First-principles data

1. adsorbed PF3 on the Ni-terminated (100) surface of δ-Ni2Si (axis convention b < a < c): rev-vdW-DF2 minimum bond length from adsorbed-species phosphorus to surface nickel 2.07 Å, F–P bond distance in the adsorbate 1.58 Å
2. PH3/NiAl(110) with mixed Al/Ni termination: rev-vdW-DF2 minimum bond length from adsorbed-species phosphorus to surface nickel 2.18 Å, P–H bond distance in the adsorbate 1.43 Å